Calculated properties

Task: estimate the OFR2 result for VPdAu [Pmmm] (+2% uniaxial strain along [001]).
Answer: density of states within about 0.2 eV of the Fermi level 0.758 states/eV per atom

Q: What does r2SCAN+rVV10 give for Ru$_{3}$GaC [Pm-3m] (on the lattice of Co3GaC)?
A: The density of states within about 0.2 eV of the Fermi level is 0.625 states/eV per atom.

Q: What does MS1 give for Mo2TiSi2C5 [P3m1]?
A: The density of states within about 0.2 eV of the Fermi level is 0.512 states/eV per atom.

Q: What does LAK give for ordered Hf$_{0.2}$Zr$_{0.8}$N [I4/mmm] (+2.4% biaxial strain in the (001) plane)?
A: The density of states within about 0.2 eV of the Fermi level is 0.335 states/eV per atom.

Task: estimate the GW (G0W0@PBEsol) result for I [I4/mmm] (at 2 GPa).
Answer: density of states within about 0.2 eV of the Fermi level 0.450 states/eV per atom and mean Fermi velocity 13.59 10⁵ m/s

Q: What does BLYP give for Cr4PtPd2Ni3 [P4mm] (remark: not the ground state)?
A: The density of states within about 0.2 eV of the Fermi level is 1.163 states/eV per atom and the spin polarisation near the Fermi level is 4.27 %.

Q: What does DFT (PBEsol) give for CoAuSn [I4/mmm] (at 3 GPa)?
A: The density of states within about 0.2 eV of the Fermi level is 0.816 states/eV per atom.

Task: estimate the DFT-LDA result for NbW2S6 [Cm] (remark: doubtful: the average over energy may be far from the value at the Fermi level itself, and can even change the other way).
Answer: density of states within about 0.2 eV of the Fermi level 0.329 states/eV per atom

Q: What does r2SCAN meta-GGA give for Zr$_{8}$Pt [I4/mmm] (on the lattice of Ta8Pt)?
A: The density of states within about 0.2 eV of the Fermi level is 1.228 states/eV per atom.

Q: What does DFT (PBEsol) give for Ti3Co3Al2 [R32] (on the lattice of Mo3Co3Al2)?
A: The density of states within about 0.2 eV of the Fermi level is 0.951 states/eV per atom.

Task: estimate the HSE12s+SOC result for SrAg$_{4}$Ge$_{3}$ [P4/mmm] (on the lattice of SrZn4Ge3).
Answer: density of states within about 0.2 eV of the Fermi level 0.302 states/eV per atom

Task: estimate the PBEsol+SOC result for AcFeO$_{6}$Br [P312].
Answer: density of states within about 0.2 eV of the Fermi level 0.487 states/eV per atom, largest spin moment on one atom 1.623 μB and largest orbital moment on one atom, in size 0.035 μB

Task: estimate the r2SCAN meta-GGA result for Nb3Ir [Pm-3n] (-2.4% biaxial strain in the (111) plane).
Answer: density of states within about 0.2 eV of the Fermi level 0.613 states/eV per atom, energy relative to the unstrained cell 22.68 meV/atom and mean in-plane stress, positive in tension -8.852 GPa

Task: estimate the r2SCAN meta-GGA result for La2Cu2Au3 [C2/m].
Answer: density of states within about 0.2 eV of the Fermi level 0.567 states/eV per atom

Task: estimate the DFT (PBEsol) result for TiGe$_{2}$ [I4/mmm] (on the lattice of WGe2).
Answer: density of states within about 0.2 eV of the Fermi level 0.861 states/eV per atom and mean Fermi velocity 4.382 10⁵ m/s

Q: What does HSE06 hybrid DFT give for Ni$_{6}$AgAl$_{2}$ [Fmmm] (remark: doubtful: it relaxed to a cell whose proportions differ from the given one's by over 8%)?
A: The density of states within about 0.2 eV of the Fermi level is 0.429 states/eV per atom.